acac loss from adsorbed RuO(acac), giving RuO* + acac*, on Ru(10-11), acac: acetylacetonate by harmonic transition-state theory on RPBE//rev-vdW-DF2 (remark: DFT didn't follow the whole path) → log10 of the forward rate constant in s⁻¹ (200 °C) 8.1, log10 of the forward rate constant in s⁻¹ (300 °C) 9.1, log10 of the forward rate constant in s⁻¹ (400 °C) 9.9, log10 of the backward rate constant in s⁻¹ (300 °C, per site at unit coverages) 8.3
aqueous half-reaction [MoOF3(OH)(H2O)] + e⁻ ⇌ [MoOF3(OH)(H2O)]⁻ by PBE0-D3(BJ)/SMD//B3LYP-D4 with no outer waters and a literature proton hydration energy (remark: the same calculation in ωB97M-V/SMD missed its lab check; the method's mean absolute error on like measurements is 0.38 V) → standard reduction potential vs SHE 0.58 V
chlorine incorporated in place of oxygen in an amorphous InGaZnO4 network quenched at 270 kelvin per picosecond, charge -1, as a chloride ion, with two electrons trapped near it, with Cl bonded to Ga at 2.50 Å, In at 2.50 Å by r²SCAN (remark: a learned potential made the glass; in a larger cell the conduction band may take its electrons) → highest harmonic wavenumber of the defect's atoms, with the host held 265 cm-1, Bader charge of that Cl -0.65 e
a-HfO2 slab with 6.7 surface OH per nm², reaction HfCl4 → HfCl3* + Cl* at a full inhibitor layer of butylphosphonic acid (bound by BuPO3H2 + OH* → PC4H10O3* + H2O; 3.3 per nm²), less one molecule per cell,, 1.19 nm² supercell, gas pressure 10 Pa by transition-state theory on r2SCAN+rVV10 (remark: not checked against measurements; an unconfirmed saddle; one patch of a glass that a learned potential made; with estimated vibrations) → log10 of the prefactor of the reaction from the adsorbed state in s⁻¹ (250 °C) 12.7, log10 of the rate constant of the reaction from the adsorbed state in s⁻¹ (250 °C) 10.2
α-Al2O3 (R-3c), point defect V_O, M_tot = 0 μ_B at q = +2, M_tot = 1 μ_B at q = +1 by DD-r2SCAN (remark: such values missed their lab check) → vertical emission energy if radiative (electron capture at charge +2) 3.99 eV, vertical photoionization energy (electron release from charge +1) 7.25 eV, vertical emission energy if radiative (hole capture at charge +1) 2.90 eV, vertical photoionization energy (hole release from charge +2) 6.16 eV
zinc blende ZnO with Mg on 25% of the cation sites, stress-free, one quasi-random Zn36Mg12O48 cell by r²SCAN (remark: not checked against measurements) → lattice constant a 4.554 Å
diamond cubic Si (Fd-3m), nearest-neighbor H_i–O_i pair, M_tot = 0 μ_B at q = +1, M_tot = 1 μ_B at q = 0 by r²SCAN (remark: one charge is never the lowest (negative U); from an extrapolated curve; such barriers missed their lab check, and real ones can be far lower) → classical capture barrier from the configuration-coordinate curves (electron capture at charge +1) 0.10 eV, classical capture barrier from the configuration-coordinate curves (hole capture at charge 0) 0.81 eV
non-crystalline In–Ga–Zn oxide with [In]:[Ga]:[Zn] = 1:1:2, Ga atom (bonded to 4 O; 3.60 Å from the defect) at interstitial H (charge -1; as H on metal; nearest metals Zn at 1.7 Å, In at 1.9 Å, Ga at 2.9 Å, Zn at 3.4 Å and Zn at 3.5 Å) by HSE06 on r2SCAN geometries (remark: such values missed their lab check; a learned potential made the glass; usually not the lowest form at this charge; the sign means little, as η is near 1) → quadrupole coupling C_Q of ⁷¹Ga 10.4 MHz
non-crystalline In–Ga–Zn oxide with [In]:[Ga]:[Zn] = 5:1:3, In atom (bonded to 6 O; 3.04 Å from the defect) at an O vacancy holding two H (charge +2; as one H on metal and a hydroxyl; the missing O was bonded to 3 In and 1 Zn; nearest metals In at 2.1 Å, In at 2.1 Å, In at 2.6 Å, Zn at 2.7 Å and In at 3.6 Å) by HSE06 on r2SCAN geometries (remark: such values missed their lab check, which had only other elements; a learned potential made the glass; includes a lasting rearrangement of the glass) → quadrupole coupling C_Q of ¹¹⁵In -245 MHz
the gas-phase dissociation NbH → Nb + H by r2SCAN-D4//ωB97X-D3(BJ) (remark: not checked against measurements) → bond dissociation energy at 0 K 2.60 eV
gaseous FeOCl, name: chlorooxoiron by PBE0-D3(BJ)//ωB97X-D3(BJ) (remark: not checked against measurements; a ground state's spin is unsure) → vertical ionization energy 10.81 eV, vertical electron affinity 2.47 eV, adiabatic electron affinity 2.53 eV
ε-Ti2N, structure optimized with r2SCAN by HSE → mean Fermi velocity 5.13 ×10⁵ m/s
a-SiO2 slab with 4.1 surface OH per nm², (1,3-cyclohexadiene)(p-cymene)ruthenium adsorbed on a full inhibitor layer of bis(dimethylamino)dimethylsilane (bound by SiMe2(NMe2)2 + H* → SiC4H12N* + C2H7N; 2.1 per nm²), less one molecule per cell,, in-plane cell area 1.45 nm² by HSE06-D3(BJ)//r2SCAN+rVV10 (remark: not checked against measurements; one patch of a glass that a learned potential made; the reference layer relaxed to a lower form; the slab has a lower form) → molecular adsorption energy (negative if bound) -1.04 eV
CuAl (C2/m), Cu on Al's site, the 4i Al site whose nearest neighbor is Cu at 2.43 Å, cell with β = 125° by r²SCAN → relaxation volume (240-site supercell) -3.0 Å³, distance from the defect atom to the nearest Cu atom 2.46 Å, displacement of the Cu defect atom from the center of its site 0.08 Å, Bader charge of the Cu defect atom -0.26 e
polar orthorhombic (Pca21) Hf0.5Zr0.5O2, (011) film, in-plane biaxial strain 0%, a single quasi-random Hf16Zr16O64 configuration by GGA-PBEsol (remark: not checked against measurements) → mean static permittivity (at fixed strain) 24.2, static permittivity normal to the film (at fixed strain) 25.7, mean optical permittivity 5.33, static permittivity along the long axis a (at fixed strain) 21.3, static permittivity along b (at fixed strain) 26.8, static permittivity along the polar axis c (at fixed strain) 24.6
wurtzite GaN doped with Hf (18.8% of cation sites), charge-compensated by cation vacancies (6.25% of cation sites), zero external stress, random alloy modelled by one Ga36Hf9N48 SQS, no domain walls by r²SCAN (remark: the same calculation in r2SCAN+rVV10 missed its lab check; functionals disagree widely) → piezoelectric constant d33 6.5 pm/V, piezoelectric constant d33,f of a clamped film (along c) 4.14 pm/V
CH3C(O)CHCO on the (111) surface of copper by optB88-vdW//rev-vdW-DF2 (remark: the same calculation in rev-vdW-DF2 missed its lab check on binding energies) → harmonic free energy of adsorption at 10 Pa (200 °C) 0.39 eV, harmonic free energy of adsorption at 10 Pa (300 °C) 0.68 eV, harmonic free energy of adsorption at 10 Pa (400 °C) 0.96 eV
non-crystalline In–Ga–Zn oxide with [In]:[Ga]:[Zn] = 5:1:6, O atom (neighbours Zn at 1.90 Å (which has 3 O), Zn at 1.90 Å (4 O), In at 2.06 Å (6 O); 3.2 Å from the defect) at an O vacancy holding one H (charge -1; as H on metal; the missing O was bonded to 1 In, 1 Ga and 1 Zn; nearest metals In at 1.7 Å, In at 2.0 Å, In at 2.3 Å, Zn at 2.3 Å and Zn at 3.7 Å) by r²SCAN (remark: not checked against measurements; a learned potential made the glass; the structure isn't a minimum in HSE06; metals trap two of the electrons, and in HSE06 such forms are almost never as stable as charge +1; without the cell's charged background, about 0.2 eV higher per unit of positive charge; with the core hole its sign may differ) → initial-state O 1s binding-energy shift (relative to its element's mean in the defect-free film) -0.38 eV, initial-state O 1s binding-energy shift (relative to the same atom without the defect) -0.56 eV
aqueous conversion of [Co(C3H4N2)(OH)(H2O)4]²⁺ (octahedral, singlet, ligand bound by 1 ring N, protonated at ring N) to [Co(C3H3N2)(H2O)5]²⁺ (octahedral, quintet, ligand bound by 1 ring N), balanced by liquid water; ligand, in any protonation state: pyrazole by PBE0-D3(BJ)/SMD//B3LYP-D4 with no outer waters (remark: not checked against measurements) → standard Gibbs energy change at 25 °C 5.2 kJ/mol
wurtzite Al0.75Sc0.25N with B on 4.17% of the cation sites, stress-free, one quasi-random Al34Sc12B2N48 cell by LDA → longitudinal sound speed along c at open circuit 9.10 km/s
gas-phase negative ion formation via e⁻ + HfF3 → HfF2 + F⁻ by PBE0-D3(BJ)//ωB97X-D3(BJ) (remark: not checked against measurements; the spin-orbit correction may lower a closed shell slightly too much) → thermochemical threshold energy at 0 K 3.53 eV
amorphous In2O3, O atom (of a hydroxyl; neighbours In at 2.18 Å (which has 5 O), In at 2.19 Å (5 O), In at 2.29 Å (7 O); H at 1.001 Å; 1.0 Å from the defect) at interstitial H (charge +1; as a hydroxyl; nearest metals In at 2.5 Å, In at 2.5 Å, In at 2.7 Å, In at 2.8 Å and In at 2.9 Å) by r2SCAN with a full core hole (remark: such values missed their lab check; a learned potential made the glass) → shift of the onset of the O K-edge absorption (relative to the same atom without the defect) 2.18 eV, shift of the centroid of the O K-edge absorption (relative to the same atom without the defect) 1.22 eV
N-for-O substitution in amorphous Ga-Zn oxide with 1 Ga to every 5 Zn, in the 0 charge state, where nitrogen bonds to zinc atoms at 1.86, 1.88 and 1.96 Å by r²SCAN (remark: a learned potential made the glass) → Bader charge of that N -1.13 e
bare GaN(10-10), C atom (in CH3; bonded to 3 H, and to N of the surface) of reacted InMe3 (split into CH3In (on Ga and N), CH3 (on N) and CH3 (on Ga)), coverage 1.01 per nm² by r2SCAN ΔSCF on r2SCAN+rVV10 geometries (remark: its lab check passed, but had no case like this; other products may be lower) → core-level C 1s binding energy (from the vacuum level of the adsorbate-free surface, calibrated to one measured line) 290.73 eV
Au (Fm-3m) by r2SCAN with spin–orbit coupling (remark: not checked against measurements) → Fermi surface area summed over both spins 35.8 Å⁻², mean Fermi velocity 13.7 ×10⁵ m/s, density of states at the Fermi level 0.283 states/(eV atom)
the reaction CH3NHCH* → CH3NHC* + H* on Rh(111) by RPBE//rev-vdW-DF2 → activation barrier from the adsorbed reactant 0.49 eV
amorphous indium zinc oxide with an atomic In:Zn ratio of 1:5, Zn atom (bonded to 4 O; to 5 O without the defect; 2.58 Å from the defect) at interstitial H (charge -1; as a hydroxyl; nearest metals Zn at 2.3 Å, Zn at 2.3 Å, Zn at 2.6 Å, Zn at 2.7 Å and Zn at 2.9 Å) by HSE06 on r2SCAN geometries (remark: such values missed their lab check; a learned potential made the glass; it may ionize in a larger cell; metals trap two of the electrons, and in HSE06 such forms are almost never as stable as charge +1) → quadrupole coupling C_Q of ⁶⁷Zn 12.0 MHz
metal-ferroelectric-metal stack of (111)-oriented Pca2_1 HfO2 and N-terminated VN(111) at zero bias, NaCl-type VN strained onto a film of 6 cation planes, sharp-interface monodomain model, polarization relative to the cubic CaF₂-type structure by PBEsol on r2SCAN+rVV10 geometries (remark: the same calculation in HSE06 missed its lab check; the electrode is strained by up to 7.3%; an electrode reconstructed; sensitive to the k-mesh; sensitive to spin) → electron barrier (interface that the polarization points away from) 1.44 eV, electron barrier (interface that the polarization points toward) 1.57 eV, hole barrier (interface that the polarization points away from) 2.94 eV, hole barrier (interface that the polarization points toward) 2.81 eV
N-for-O substitution in amorphous In-Ga oxide with 3 In to every 1 Ga, mean of the values at the individual sites by HSE (remark: a learned potential made the glass; not checked against measurements, and a related check on crystals missed) → transition level above valence band (+1/-1) 1.81 eV
gaseous LaCl2(NHMe), name: dichloro(methylamido)lanthanum by ωB97M-V//ωB97X-D3(BJ) → change in the cation's energy on relaxing from the neutral's geometry -0.87 eV, change in the anion's energy on relaxing from the neutral's geometry -0.08 eV
Al(CH3)I2 on Al-terminated θ-CuAl2(001) by optB88-vdW//rev-vdW-DF2 (remark: the same calculation in rev-vdW-DF2 missed its lab check on binding energies) → harmonic free energy of adsorption at 10 Pa (200 °C) -0.67 eV, harmonic free energy of adsorption at 10 Pa (300 °C) -0.40 eV, harmonic free energy of adsorption at 10 Pa (400 °C) -0.13 eV
clean Ge(001)-2×1, reaction AsH3(g) → AsH2* + H* (dissociative adsorption; AsH2 goes to the Ga atom and H to the Ge atom) at the two atoms of one dimer (bare Ge and bare Ga), 2.56 nm² cell by r2SCAN+rVV10 (remark: not checked against measurements) → reaction energy (from the separated reactants to the product) -1.28 eV